formula	case	functional	remark	result
vapor-phase conversion of TaI5 and GeH3 into TaI4 and GeH3I by an abstraction mechanism	-	ωB97M-V//ωB97X-D3(BJ)	this method missed its lab check on transition metals' reaction enthalpies; strong spin-orbit coupling is left out	heat of reaction ΔH at 298 K -124.1 kJ mol⁻¹; Gibbs free energy change for the reaction at 100 °C and 1 bar -128.8 kJ mol⁻¹; Gibbs free energy change for the reaction at 200 °C and 1 bar -130.2 kJ mol⁻¹; Gibbs free energy change for the reaction at 300 °C and 1 bar -131.6 kJ mol⁻¹; Gibbs free energy change for the reaction at 400 °C and 1 bar -133.0 kJ mol⁻¹
reactant complex of the gas-phase abstraction Ru(C2H5)Cp(CO)2 + O → Ru(CH3CH)Cp(CO)2 + OH	triplet	ωB97M-V//ωB97X-D3(BJ)	not checked against measurements	298 K enthalpy referenced to the isolated reactants -33.6 kJ mol⁻¹